vdW-DF predicts that NiFe3O6 in Cmmm (remark: not the ground state; doubtful: the cell isn't fully relaxed) has a net magnetic moment μ of 0.7 μB per atom.
DFT-PBEsol gives Mg2Co10As3P in C2 a net magnetic moment μ of 0.3 μB per atom.
DFT-HSE06 predicts that Pd7Co in I4/mmm (remark: not the ground state) has a net magnetic moment μ of 0.2 μB per atom.
DFT-PBEsol gives Nb2CoAl4 in Cm a net magnetic moment μ of 0.1 μB per atom.
TM predicts that GaNi3 in R-3m has a net magnetic moment μ of 0.2 μB per atom. Experiment gives GaNi3 (Pm-3m) a saturation moment per atom of 0.122 μB (doped with 1 at.% Fe; printed per Fe atom, magnetization).
DFT-PBEsol predicts that Mn2PtPd in Pmmm (remark: not the ground state) has a net magnetic moment μ of 2.2 μB per atom.
DFT (LDA) predicts that MoRuIrO6 in P3m1 (-3.6% biaxial strain in the (0001) plane) has a net magnetic moment μ of 0.1 μB per atom.
r²SCAN-L gives Y2CoWO6 in R-3 a net magnetic moment μ of 0.3 μB per atom.
MGGAC predicts that Fe2CrCSn in P4/mmm (+1% biaxial strain in the (001) plane) has a net magnetic moment μ of 1.2 μB per atom.
DFT-HSE06 gives Heusler MnCo2Sn (+1% (111) biaxial strain) a net magnetic moment μ of 1.6 μB per atom. In experiments on unstrained MnCo2Sn (Fm-3m), the saturation moment per atom is 1.27 μB.
DFT-HSE06 gives Co3Rh2PtNi2 in Cm a net magnetic moment μ of 1.3 μB per atom.
vdW-DF2 gives MnFeCo2Ni in Fmm2 (-2.4% biaxial strain in the (001) plane) a net magnetic moment μ of 1.3 μB per atom.
AM05 predicts that RuPd2Au6 in Immm (remark: doubtful) has a net magnetic moment μ of 0.2 μB per atom.
DFT-PBEsol predicts that VRuCoAg in Pmmm (remark: doubtful) has a net magnetic moment μ of 0.2 μB per atom.
vdW-DF-cx predicts that RbFeF6 in R-3 (fixed KFeF6 cell) has a net magnetic moment μ of 0.4 μB per atom.
DFT-r2SCAN gives TaMnIr6 in P4/mmm a net magnetic moment μ of 0.4 μB per atom.
DFT-PBEsol predicts that MnCu3Fe6Al6 in C2 has a net magnetic moment μ of 0.2 μB per atom.
MS1 gives RuCo3Ag in R3m a net magnetic moment μ of 1.1 μB per atom.
DFT-r2SCAN predicts that UCo5Si3 in P4/mmm (+0.75% (001) biaxial strain) (remark: doubtful: the cell isn't fully relaxed) has a net magnetic moment μ of 0.5 μB per atom.
DFT-r2SCAN gives NiAg2Cu4 in R3m (external pressure of 10 GPa) a net magnetic moment μ of 0.1 μB per atom.
v2-sregTM predicts that FeRhCu2 in P4/mmm has a net magnetic moment μ of 1.0 μB per atom.
HSEsol gives Co3N in P6322 (+1.6% biaxial strain in the (10-10) plane) a net magnetic moment μ of 1.0 μB per atom.
v2-sregTM gives CrPt5P in P4/mmm (moments aligned ↑↑↓) a net magnetic moment μ of 0.2 μB per atom.
DFT-r2SCAN gives Ca2RuCuO6 in R3 (remark: doubtful) a net magnetic moment μ of 0.1 μB per atom.
DFT-PBEsol gives La2NiGaO6 in C2/m (collinear AFM, moments changing sign from one (110) plane to the next) a net magnetic moment μ of 0.0 μB per atom.
DFT-r2SCAN predicts that CoCu in P4/nmm (external pressure of 10 GPa) has a net magnetic moment μ of 0.9 μB per atom.
DFT-HSE06 predicts that MnFe2Cd in P4/mmm has a net magnetic moment μ of 2.5 μB per atom.
DFT-PBEsol predicts that Co3Ni5 in I-4m2 has a net magnetic moment μ of 1.0 μB per atom.
optPBE-vdW predicts that MnGaAl3 in Imma has a net magnetic moment μ of 0.1 μB per atom.
AM05 gives Mn2Mo3Pt2Ni3 in P4/mmm a net magnetic moment μ of 0.7 μB per atom.
DFT-PBEsol predicts that Ca2IrAlO6 in C2/m has a net magnetic moment μ of 0.1 μB per atom.
v2-sregTM predicts that Co3Ag2Cu2 in I4mm has a net magnetic moment μ of 0.7 μB per atom.